Within PBEsol on rescaled r²SCAN geometries, cleavage along a (111) plane doped with Mo at Cu sites in Cu (Fm-3m, no. 225) (Γ_Mo = 4.52 nm⁻² (1 per 4 primitive 2D cells), cell charge q = 0, cleaved between atomic planes spaced by 2.06 Å) (remark: the same calculation in r2SCAN missed its lab check; may be of another magnetic state) is found to have a change in relaxed work of separation per Mo atom (bulk-to-surface segregation energy, negative if embrittling) of 0.26 eV and a relative shift of the relaxed separation work from the pure-crystal value of 5.7 %.